compound & space group & functional & cell volume per atom [Å^3/atom] \\
\hline
Cd2 Lu1 Nb1 O6 & R3, No. 146 & HSE06 & 13.2 \\
niobium monochloride & P6$_{3}$/m, No. 176 & r2SCAN+rVV10 & 22.8 \\